DFT results

Q: What does r2SCAN+rVV10 give for a (001)-oriented surface of AgPt2SeS2 (C2/m, no. 12)?
A: The surface energy is 0.47 J m-2.

Task: estimate the r2SCAN result for Ag2Ga3As4 (P-4m2).
Answer: volumetric mass density 6.07 g/cc, cohesive energy E_c 3.03 eV atom⁻¹ and N(E_F) 0.145 per eV per atom

Q: What does an optimally tuned hybrid (PBE-based) give for CsAlTe2 (C2/c, no. 15)?
A: The tuned amount of Fock exchange in the short range is 41.6 % and the second central moment of the Wannier function used in the tuning procedure is 3.04 Å².

Q: What does r2SCAN give for SrIrO3 (Pnma, no. 62)?
A: The atomic volume is 13.6 Å³/atom.

Q: What does r2SCAN give for FePtGa2 (P21, no. 4)?
A: The atomic volume is 14.3 Å³/atom.

Task: estimate the r2SCAN+rVV10 result for Cs2Sr3Si4Te4O24 (R-3, no. 148).
Answer: E_f -2.25 eV atom⁻¹

Task: estimate the r2SCAN result for a (001)-oriented surface of Hf4ZrN4 (I4/m, no. 87).
Answer: surface energy 1.68 J m-2

Q: What does r2SCAN+rVV10 give for CsPdGa2 (R-3m, no. 166)?
A: The net magnetic moment μ is 0.00 μB per atom.

Task: estimate the r2SCAN result for interstitial H in ScCoNi (Imma).
Answer: single-atom hydrogen binding energy in the host 0.01 eV, volume change on inserting one H atom 3.4 Å³, H-induced change in net cell magnetic moment (one atom added) 0.51 Bohr magnetons and decrease in total magnetic moment on adding one H atom -0.51 Bohr magnetons

Task: estimate the r2SCAN result for Co3Ru (P-6m2).
Answer: volumetric mass density 9.97 g/cc, energy above the convex hull of competing phases 150 meV atom⁻¹, cohesive energy E_c 4.97 eV atom⁻¹ and N(E_F) 0.63 per eV per atom

Q: What does r2SCAN+U give for tungsten dioxide (Pbcn, no. 60)?
A: The shear modulus of elasticity is 50 GPa and the Young modulus is 142 GPa.

Task: estimate the r2SCAN+U ΔSCF, scaled to measurement result for LiSr3YMg7N8 (P3m1, no. 156).
Answer: estimated position of the lowest-energy 4f–5d absorption of trivalent cerium 1.88 eV